Cs2KRbTeSe5 in Cm / HSE06 / mass density: 4.051 g/cc / average nearest-neighbour interatomic distance: 2.883 Å / cell length a: 11.09 Å / cell length b: 8.145 Å / c: 8.289 Å / ∠(a, c) of the conventional cell: 90.59 deg
Hf3Ta2Ge3 in P6_3/mcm, Sn_Ge, 1/12 substitution / r2SCAN / cell length a: 7.877 Å / c: 5.409 Å / ⟨dNN⟩ (dopant site, 11-fold coordination): 2.925 Å / change in average atomic volume: 1.287 %
(11-20)-oriented Co2Ag3Cu surface in P3m1, film 8.1 angstroms in thickness / PBEsol / E_vac − EF: 4.33 eV
Fe4CoGa in P4/mmm, Zn substituting for Ga, 1 in 4 / r2SCAN / substitution energy E_sub: 0.30 eV
Ge2SiN4 in I4_1/amd, Ga_Ge, 1/8 substitution / LDA (remark: doubtful: it includes the strain energy of another functional's geometry) / substitution energy E_sub: 1.07 eV
Ba3Mg2In7 in R-3m / r2SCAN / calculated E_gap: 0.00 eV
BiGaO3 in P21/c / r²SCAN+D3(BJ) / calculated widest gap in the density of states around EF: 3.418 eV / calculated electronic gap between occupied and empty levels: 3.418 eV
In2GaN3 in P31m, neutral In vacancy (site 2 of 2), 36-atom cell / r2SCAN / total spin magnetic moment of the cell: 3.001 Bohr magnetons / maximum atom-resolved spin moment: 0.542 Bohr magnetons
Mg9GaSn2 in P4/mmm / OFR2 / D(E) averaged from about 0.4 eV below to about 0.4 eV above EF: 0.381 states/eV per atom
(110)-oriented Mg2TaN3 surface in C2/c, film 14.9 angstroms in thickness / r2SCAN / IP: 4.40 eV
Rb2K2CdP2 in R-3m, Ba_Rb, 1/8 substitution / HSE06 (remark: doubtful: the cells may be in different spin or electronic states, so their differences needn't come from the stated change) / calculated widest gap in the density of states around EF: 1.007 eV
(010)-oriented WAlO4 surface in Cmmm, film 6.6 angstroms in thickness / LDA / calculated E_gap: 0.00 eV
ZrTi2Al5 in C2/m / HSE12 / D(E) averaged from about 0.4 eV below to about 0.4 eV above EF: 0.336 states/eV per atom
VRh6Al in P4/mmm, Au_Rh (site 2 of 2), 1/24 substitution / AM05 (remark: doubtful: it includes the strain energy of another functional's geometry) / substitution energy E_sub: 0.41 eV
(10-10)-oriented CsKNa2Te2 surface in P-3m1, film 18.5 angstroms in thickness / LDA / IP: 4.25 eV
(101)-oriented scheelite-type LiBiF4 surface, film 14.3 angstroms in thickness / PBEsol+D3(BJ) / electron affinity: 2.09 eV